Simulation summary

Q: What does DFT-LDA give for tetragonal Ba-Sr-Y compound BaSr2Y (space group P4/mmm, no. 123) (remark: doubtful: it includes the strain energy of another functional's geometry)?
A: The formation energy from the elements is 0.2 eV atom⁻¹.

Task: estimate the revTPSS result for hexagonal Mg2Ge (magnesium germanide) (space group P-62m, no. 189).
Answer: N(E) within ~0.2 eV of EF 0.224 states/eV per atom